compound; space group; method; remark; result
Cs₂CoSiO₄; Cmc2₁; r2SCAN+U; -; average cobalt spin moment with its induced spin polarisation included 3 Bohr magnetons
Mo₂Si₄O₇(PO₄)₄; P1̄; r2SCAN+U; -; average molybdenum spin moment with its induced spin polarisation included 1 Bohr magnetons
Ti₂NbIn₂; C2/m; DFT (r2SCAN); With all its spins parallel, the crystal lies 6.4 meV per spin above this order in r2SCAN, which is far less than in the model. So its spins don't follow the model, and none of these values can be relied on; average titanium spin moment with its induced spin polarisation included 0.62 Bohr magnetons
Sr3TiIrO7; I4mm; DFT (r2SCAN); -; average iridium spin moment with its induced spin polarisation included 0.95 Bohr magnetons
EuIr₄B₄; P4₂/n; r2SCAN+U; -; average europium spin moment with its induced spin polarisation included 6.98 Bohr magnetons
antiperovskite Ti₃TlN; -; DFT (r2SCAN); With all its spins parallel, the crystal lies 14 meV per spin above this order in r2SCAN, which is far more than in the model. So its spins don't follow the model, and none of these values can be relied on; average titanium spin moment with its induced spin polarisation included 0.69 Bohr magnetons
ScTi2Pd2In3; Amm2; DFT (r2SCAN); -; average titanium spin moment with its induced spin polarisation included 0.82 Bohr magnetons
TlCuVCl₅; C2/c; r2SCAN+U+rVV10; -; average vanadium spin moment with its induced spin polarisation included 2 Bohr magnetons
KLiCrCl₆; C2; r2SCAN+U+rVV10; -; average chromium spin moment with its induced spin polarisation included 2 Bohr magnetons
EuPS₃; P2₁/c; r2SCAN+U; -; average europium spin moment with its induced spin polarisation included 6.98 Bohr magnetons
Na₂BaGdF₈; I4̄m2; DFT (r2SCAN); -; average gadolinium spin moment with its induced spin polarisation included 5.99 Bohr magnetons
Cu₅Mn₂(PO₄)₄(OH)₂; P1̄; r2SCAN+U; -; average manganese spin moment with its induced spin polarisation included 5 Bohr magnetons
V₂In; I4/mmm; DFT (r2SCAN); With all its spins parallel, the crystal lies 19 meV per spin above this order in r2SCAN, which is far less than in the model. So its spins don't follow the model, and none of these values can be relied on; average vanadium spin moment with its induced spin polarisation included 1.51 Bohr magnetons
V₂MoZn; Cmmm; DFT (r2SCAN); With all its spins parallel, the crystal lies 34 meV per spin above this order in r2SCAN, which is far less than in the model. So its spins don't follow the model, and none of these values can be relied on; average vanadium spin moment with its induced spin polarisation included 1.36 Bohr magnetons
BiZrIrO₆; P3̄1c; DFT (r2SCAN); -; average iridium spin moment with its induced spin polarisation included 1.98 Bohr magnetons
Ni₂MnIrO₈; Cmmm; DFT (r2SCAN); -; "average nickel spin moment with its induced spin polarisation included 1.71 Bohr magnetons; average manganese spin moment with its induced spin polarisation included 2.1 Bohr magnetons"
Tl₂MoBr₄Cl₂; C2/m; r2SCAN+U+rVV10; -; average molybdenum spin moment with its induced spin polarisation included 2 Bohr magnetons
Sr2InIrO6; P21/c; DFT (r2SCAN); -; average iridium spin moment with its induced spin polarisation included 2 Bohr magnetons
Mn₂PaF₁₁; C2/c; r2SCAN+U; -; average manganese spin moment with its induced spin polarisation included 4 Bohr magnetons
BaRuCl₆; C2/c; r2SCAN+rVV10; -; average ruthenium spin moment with its induced spin polarisation included 2 Bohr magnetons
Ca₂Mn₂P₂N; C2/m; DFT (r2SCAN); -; average manganese spin moment with its induced spin polarisation included 3.38 Bohr magnetons
CuSeO₃·2H₂O; P2₁2₁2₁; r2SCAN+U; -; average copper spin moment with its induced spin polarisation included 1 Bohr magnetons
Sr₄Mn₂O₇; P2₁/c; DFT (r2SCAN); -; average manganese spin moment with its induced spin polarisation included 3.9 Bohr magnetons
Mg2AlTi3S8; R-3m; DFT (r2SCAN); -; average titanium spin moment with its induced spin polarisation included 1 Bohr magnetons
Y₅Pd₂In; I4/mcm; DFT (r2SCAN); -; average indium spin moment with its induced spin polarisation included 0.08 Bohr magnetons
MnTi₂O₅; C2/c; r2SCAN+U; -; average manganese spin moment with its induced spin polarisation included 5 Bohr magnetons
Ga-1212 (Sr₂YCu₂GaO₇); -; DFT (r2SCAN); -; average copper spin moment with its induced spin polarisation included 0.62 Bohr magnetons
MgFeAl₉; P6₃/mmc; DFT (r2SCAN); With all its spins parallel, the crystal lies 6.2 meV per spin above this order in r2SCAN, which is far less than in the model. So its spins don't follow the model, and none of these values can be relied on; average iron spin moment with its induced spin polarisation included 0.45 Bohr magnetons
SrMnGa₂Ge; P4/mmm; DFT (r2SCAN); -; average manganese spin moment with its induced spin polarisation included 2.05 Bohr magnetons
Mg₂Ti; P3̄m1; DFT (r2SCAN); With all its spins parallel, the crystal lies 1.0 meV per spin above this order in r2SCAN, which is far less than in the model. So its spins don't follow the model, and none of these values can be relied on; average titanium spin moment with its induced spin polarisation included 0.40 Bohr magnetons
TiCrAg; P4/nmm; DFT (r2SCAN); With all its spins parallel, the crystal lies 211 meV per spin above this order in r2SCAN, which is far less than in the model. So its spins don't follow the model, and none of these values can be relied on; average chromium spin moment with its induced spin polarisation included 1.4 Bohr magnetons
NiAu2GeO4; P2/m; r2SCAN+U; -; average nickel spin moment with its induced spin polarisation included 2 Bohr magnetons